Calculated properties

The (0 0 1) surface of Ni2Al5 in C2/c (9.9 Å slab) was studied in r2SCAN, where its density of states within about 0.2 eV of the Fermi level equals 0.355 states/eV per atom.
The (100) surface of YbAu2Si2 in I4/mmm (8.5 Å film) was studied in r2SCAN (remark: doubtful), where its density of states within about 0.2 eV of the Fermi level equals 1.182 states/eV per atom.
Within PBEsol, a (10-11) surface slab of Au3SnBi3 (~14 Å thick, indexed on the ordered crystal's axes) is found to have a density of states within about 0.2 eV of the Fermi level of 0.414 states/eV per atom.
The (1 0 0) surface of Co2Pd6Ni in Fmmm (3.8 Å slab) was studied in PBEsol, where its density of states within about 0.2 eV of the Fermi level equals 1.171 states/eV per atom, its spin polarisation near the Fermi level equals -62.27 % and its largest spin moment on one atom equals 2.164 μB.
A (100) surface slab of SrZn2Al2 (film thickness ~8 Å, plane indexed on the ordered lattice, Ga replacing the outermost Al atoms) was studied in r2SCAN (remark: doubtful), where its density of states within about 0.2 eV of the Fermi level equals 0.434 states/eV per atom.
The (1 1 0) surface of W5Mo in C2/m (9.0 Å slab) was studied in PBEsol, where its density of states within about 0.2 eV of the Fermi level equals 0.783 states/eV per atom.
Within r2SCAN, the (0 0 1) surface of Y2AgSe in Cmcm (4.1 Å slab) is found to have a density of states within about 0.2 eV of the Fermi level of 0.746 states/eV per atom.
Within LDA, the (1 0 1) surface of MgSc5Ir4 in P4/mmm (12.3 Å slab) is found to have a density of states within about 0.2 eV of the Fermi level of 0.603 states/eV per atom.
Within PBEsol, VGaO2 in R-3m is found to have a density of states within about 0.2 eV of the Fermi level of 0.632 states/eV per atom and a mean Fermi velocity of 3.031 10⁵ m/s.
BaAgSi in Immm was studied in BLYP, where its density of states within about 0.2 eV of the Fermi level equals 0.628 states/eV per atom.
The (1 1 0) surface of scandium monotelluride in P4/nmm (11.3 Å slab) was studied in PBEsol, where its density of states within about 0.2 eV of the Fermi level equals 0.747 states/eV per atom.
The (110) surface of FeCo2Pt3Ni2 in P4mm (7.6 Å film) was studied in PBEsol, where its density of states within about 0.2 eV of the Fermi level equals 1.304 states/eV per atom, its spin polarisation near the Fermi level equals -55.96 % and its largest spin moment on one atom equals 3.016 μB.
Within r2SCAN, the (1 1 1) surface of ZrCd3 in Pm-3m (10.0 Å slab) (remark: doubtful) is found to have a density of states within about 0.2 eV of the Fermi level of 0.772 states/eV per atom.
The (110) surface of TiWMoAl in F-43m (6.6 Å film) was studied in r²SCAN+SOC, where its density of states within about 0.2 eV of the Fermi level equals 0.767 states/eV per atom.
The (1 1 0) surface of Mg3VRh4 in P4/mmm (8.6 Å slab) was studied in LDA, where its density of states within about 0.2 eV of the Fermi level equals 0.754 states/eV per atom and its largest spin moment on one atom equals 0.005 μB.
Within HSE06, the (1 0 1) surface of Mg4Y5Zn in P4/mmm (10.8 Å slab) is found to have a density of states within about 0.2 eV of the Fermi level of 0.832 states/eV per atom.
The (0001) surface of Ir2Rh in P-3m1 (13.2 Å film) was studied in r²SCAN+SOC, where its density of states within about 0.2 eV of the Fermi level equals 1.169 states/eV per atom.
The (10-10) surface of NbAu2 in P6/mmm (16.0 Å slab) was studied in HSE06, where its density of states within about 0.2 eV of the Fermi level equals 0.457 states/eV per atom.
Within vdW-DF3-opt2, Sc2PdAg in Fm-3m is found to have a density of states within about 0.2 eV of the Fermi level of 0.787 states/eV per atom and a mean Fermi velocity of 4.807 10⁵ m/s.
Within PBEsol, the (001) surface of ScW in P4/nmm (7.5 Å film) is found to have a density of states within about 0.2 eV of the Fermi level of 0.797 states/eV per atom.
The (11-20) surface of Zr2Pd3NiAl2 in P3m1 (8.4 Å film) was studied in r2SCAN, where its density of states within about 0.2 eV of the Fermi level equals 0.616 states/eV per atom.
The (1 0 0) surface of Pd3S in Cmcm (11.0 Å slab) was studied in v2-sregTM, where its density of states within about 0.2 eV of the Fermi level equals 0.572 states/eV per atom.
Within optB86b-vdW, a two-dimensional (2D) nanosheet of ZrSeTe in P63mc (5-layer-thick film) is found to have a density of states within about 0.2 eV of the Fermi level of 0.242 states/eV per atom.
The (1 0 0) surface of Zr6AuAg in I4/mmm (9.0 Å slab) was studied in r2SCAN, where its density of states within about 0.2 eV of the Fermi level equals 1.195 states/eV per atom.